Compound; Space group; Functional; Formation energy [eV/atom]; measured
SnLa₂Te₂; P4/nmm; r2SCAN meta-GGA; -1.5; -
GaPO4; P21/c; HSE06 hybrid DFT; -2.2; GaPO4 (trigonal, P3121): formation enthalpy = -1413 kJ/mol
InGeSe; R3̄m; r²SCAN+rVV10; -0.4; -
Ag₂SrGeS₄; I4̄2m; r2SCAN meta-GGA; -0.9; -
KVN2; C2/c; r²SCAN+rVV10; -1.0; -
GaZn₂AgO₄; I4̄2m; HSE06 hybrid DFT; -1.4; -
AgMoO₆As; Pna2₁; r²SCAN+rVV10; -1.5; -
ZrHf₃ScC₂N₃; Cmmm; r2SCAN meta-GGA; -1.7; -
ZnPb₂SF₄; Pm; r2SCAN meta-GGA; -2.1; -
Sn₈In₃₂CdS₃₁; P1; HSEsol; -0.6; -
CuZnGaSe3; Cm; HSE06 hybrid DFT; -0.7; -
P2O3; P-1; HSE06+D3; -1.7; P4O6 (P21/m): formation enthalpy = -1640 kJ/mol (298 K, relative to white phosphorus)
GaY₅Te₅; C2/m; r²SCAN+rVV10; -1.5; -
BeSiAs₂; P4̄m2; r²SCAN+rVV10; -0.3; -
Mg3TeSe2; Cc; r²SCAN+rVV10; -1.3; -
Cd₄Mg₁₁Li₂Ge₂Te₁₈; C222; r2SCAN meta-GGA; -0.8; -